With PBE0-D3(BJ)/SMD//B3LYP-D4, we obtain for the aqueous cleavage of the Si-N bond of Si(NHSiH3)2(OH)-NHSiH3 (a cluster model of silicon nitride) by H2PO4⁻ (3 further explicit waters, etchant at 1 mol/L, an alternative to the lowest path found, associative path) (remark: this method missed its lab check; ωB97M-V's Si-N barriers are far below those from measured etch rates) a Gibbs energy barrier at 25 °C (largest rise from the reactants or any minimum reached first) of 60.5 kJ/mol.

With r2SCAN-D4/SMD//B3LYP-D4, we obtain for the oxidation reaction between H$_{2}$O$_{2}$(aq) and the germanium-silicon bond of Ge(OSiH$_{3}$)(SiH$_{3}$)$_{2}$-SiH$_{3}$ (cluster representation of SiGe with its native oxide on top) (1 M etchant, +3 explicit H2O, multi-step oxidation) (remark: this method missed its lab check; ωB97M-V's barriers for Ge and SiGe are far above those from measured etch rates) a Gibbs energy barrier at 25 °C (largest rise from the reactants or any minimum reached first) of 81.7 kJ/mol and a log10 of the Eyring rate per bond in s⁻¹ (25 °C, 1 mol/L of etchant) of -1.5.

With r2SCAN-D4/SMD//B3LYP-D4, we obtain for aqueous-phase scission of the silicon–oxygen bond in Si(OSiH$_{3}$)F$_{2}$-OSiH$_{3}$ (a molecular model for SiO$_{2}$) by the H$_{2}$PO$_{4}$⁻ ion (extra explicit waters: 3, etchant: 1 M, mechanism: associative, path: alternative to the lowest found) (remark: this method missed its lab check) a Gibbs energy barrier at 25 °C (largest rise from the reactants or any minimum reached first) of 39.9 kJ/mol.

Calculations on OH⁻-mediated Si–N bond breaking in the Si(NH$_{2}$)F$_{2}$-NH$_{2}$ cluster model of silicon nitride in water (explicit solvation by 3 further H2O, 1 mol dm⁻³ etchant, by an associative mechanism) with ωB97M-V/C-PCM//B3LYP-D4 (remark: this method missed its lab check; ωB97M-V's Si-N barriers are far below those from measured etch rates) yield a Gibbs energy barrier at 25 °C (largest rise from the reactants or any minimum reached first) of 41.6 kJ/mol and a log10 of the Eyring rate per bond in s⁻¹ (25 °C, 1 mol/L of etchant) of 5.5.

With ωB97M-V/SMD//B3LYP-D4, we obtain for the aqueous cleavage of the Si-O bond of Si(OH)3-OGe(OH)3 (a cluster model of SiGe's oxide) by water (helped by H3PO4) (3 further explicit waters, etchant at 1 mol/L, an alternative to the lowest path found, associative path) (remark: this method missed its lab check) a Gibbs energy barrier at 25 °C (largest rise from the reactants or any minimum reached first) of 82.8 kJ/mol.

Calculations on aqueous-phase rupture of the Sn–O linkage in Sn(OH)$_{3}$-OSn(OH)$_{3}$, a cluster mimicking SnO$_{2}$, by HF$_{2}$⁻ in the presence of NH$_{4}$⁺ (explicit solvation by 3 extra waters, 1 molar etchant in preassociated form, bond from metal to entering group formed first) with LC-ωPBE-D3(BJ)/SMD//B3LYP-D4 (remark: this method missed its lab check; the metal has fewer neighbors than in many solids, so may react far more easily than its film; the metal may hold too few waters; ωB97M-V's barriers on metals are below measured ones; forms with a further bridge, which can be much lower, were left out) yield a Gibbs energy barrier at 25 °C (largest rise from the reactants or any minimum reached first) of 54.4 kJ/mol and a log10 of the Eyring rate per bond in s⁻¹ (25 °C, 1 mol/L of preassociated etchant) of 3.3.

Calculations on the oxidation of the Si–H bond in the silicon cluster model SiH(SiH$_{3}$)$_{2}$–H by aqueous HOCl (3 extra explicit waters, c(etchant) = 1 mol/L, oxidation in one step) with LC-ωPBE-D3(BJ)/SMD//B3LYP-D4 (remark: this method missed its lab check; B3LYP-D4 and ωB97M-V disagree, so the saddle may be misplaced) yield a Gibbs energy barrier at 25 °C (largest rise from the reactants or any minimum reached first) of 173.2 kJ/mol and a log10 of the Eyring rate per bond in s⁻¹ (25 °C, 1 mol/L of etchant) of -17.6.

With ωB97M-V/C-PCM//B3LYP-D4, we obtain for the aqueous cleavage of the Ge-S bond of Ge(OH)3-SGeH3 (a cluster model of sulfur-passivated germanium) by H2O2 (keeping its O-O bond) (explicit solvation by 3 further H2O, 1 mol dm⁻³ etchant, by an associative mechanism) (remark: this method missed its lab check) a Gibbs energy barrier at 25 °C (largest rise from the reactants or any minimum reached first) of 97.5 kJ/mol and a log10 of the Eyring rate per bond in s⁻¹ (25 °C, 1 mol/L of etchant) of -4.3.

With ωB97M-V/SMD//B3LYP-D4, we obtain for the aqueous cleavage of the Si-N bond of Si(NH2)3-N(SiH3)2 (a cluster model of silicon nitride) by H2PO4⁻ (3 further explicit waters, etchant at 1 mol/L, associative path) (remark: this method missed its lab check; probably overstates the barrier, as another protonated group would leave first; ωB97M-V's Si-N barriers are far below those from measured etch rates) a Gibbs energy barrier at 25 °C (largest rise from the reactants or any minimum reached first, even off the path) of 51.8 kJ/mol and a log10 of the Eyring rate per bond in s⁻¹ (25 °C, 1 mol/L of etchant) of 3.7.

Calculations on the aqueous cleavage of the Si-Si bond of SiH(OSiH3)(SiH3)-SiH3 (a cluster model of silicon's native oxide) by water (extra explicit H2O: 3, medium: pure water, mechanism: associative) with PBE0-D3(BJ)/SMD//B3LYP-D4 (remark: this method missed its lab check) yield a Gibbs energy barrier at 25 °C (largest rise from the reactants or any minimum reached first) of 105.7 kJ/mol and a log10 of the Eyring rate per bond in s⁻¹ (25 °C, in pure water) of -5.7.

With ωB97M-V/C-PCM//B3LYP-D4, we obtain for the aqueous cleavage of the Si-O bond of Si(OH)-O at a corner of the prism Si6O9, on the edge between its two triangles, whose other corners bear H (a cluster model of SiO2) by HF2⁻ (explicit solvation by 3 further H2O, 1 mol dm⁻³ etchant, by an associative mechanism) (remark: this method missed its lab check) a Gibbs energy barrier at 25 °C (largest rise from the reactants or any minimum reached first) of 60.5 kJ/mol and a log10 of the Eyring rate per bond in s⁻¹ (25 °C, 1 mol/L of etchant) of 2.2.

With LC-ωPBE-D3(BJ)/SMD//B3LYP-D4, we obtain for the aqueous cleavage of the Si-N bond of Si(NHSiH3)2F-NHSiH3 (a cluster model of silicon nitride) by water (3 further explicit waters, in pure water, an alternative to the lowest path found, associative path) (remark: this method missed its lab check; ωB97M-V's Si-N barriers are far below those from measured etch rates) a Gibbs energy barrier at 25 °C (largest rise from the reactants or any minimum reached first) of 67.7 kJ/mol.

Calculations on Ge–H bond cleavage in the germanium cluster model GeH(GeH$_{3}$)$_{2}$-H by HF$_{2}$⁻ in aqueous solution (2 extra explicit H2O, [etchant] = 1 M, direct route, no adduct) with ωB97M-V/C-PCM//B3LYP-D4 (remark: this method missed its lab check; ωB97M-V's barriers for Ge and SiGe are far above those from measured etch rates) yield a Gibbs energy barrier at 25 °C (largest rise from the reactants or any minimum reached first) of 143.1 kJ/mol and a log10 of the Eyring rate per bond in s⁻¹ (25 °C, 1 mol/L of etchant) of -12.3.

Calculations on H$_{3}$O⁺-mediated Si–N bond hydrolysis in Si(OH)$_{3}$–NHCH$_{3}$ (SiCN cluster model) in aqueous solution (explicit solvation by 3 further H2O, 1 mol dm⁻³ etchant, by an associative mechanism) with ωB97M-V/C-PCM//B3LYP-D4 (remark: this method missed its lab check; ωB97M-V's Si-N barriers are far below those from measured etch rates) yield a Gibbs energy barrier at 25 °C (largest rise from the reactants or any minimum reached first) of 41.2 kJ/mol and a log10 of the Eyring rate per bond in s⁻¹ (25 °C, 1 mol/L of etchant) of 5.6.

With ωB97M-V/C-PCM//B3LYP-D4, we obtain for Si-O bond breaking (Ga silicate cluster: Si(OH)$_{3}$-OGa(OH)$_{2}$(H$_{2}$O), etchant: HF + H$_{3}$O⁺, solvent: water) (associative route in 1 M pre-associated etchant with 3 extra explicit solvent waters) (remark: this method missed its lab check; the metal has fewer neighbors than in many solids, so may react far more easily than its film; the metal may hold too few waters; forms with a further bridge, which can be much lower, were left out) a Gibbs energy barrier at 25 °C (largest rise from the reactants or any minimum reached first) of 59.4 kJ/mol and a log10 of the Eyring rate per bond in s⁻¹ (25 °C, 1 mol/L of preassociated etchant) of 2.4.

With ωB97M-V/C-PCM//B3LYP-D4, we obtain for the aqueous cleavage of the Al-N bond of Al(OH)2(H2O)-NHAl(OH)2(H2O) (a cluster model of AlN) by Cl⁻ (3 further explicit waters, etchant at 1 mol/L, a path on which the metal first binds the new group) (remark: this method missed its lab check; the metal has fewer neighbors than in many solids, so may react far more easily than its film; the metal may hold too few waters; ωB97M-V's barriers on metals are below measured ones; forms with a further bridge, which can be much lower, were left out) a Gibbs energy barrier at 25 °C (largest rise from the reactants or any minimum reached first) of 41.1 kJ/mol and a log10 of the Eyring rate per bond in s⁻¹ (25 °C, 1 mol/L of etchant) of 5.6.